DFT results

[ReOF₅(H₂O)] in water, pentagonal bipyramidal, singlet | B3LYP-D4/C-PCM with no outer waters | min. bond length (Re-F): 1.894 Å | length of the longest rhenium–fluorine bond: 1.915 Å | bond length R(Re–O_oxo): 1.676 Å | distance between rhenium and the coordinated water oxygen: 2.170 Å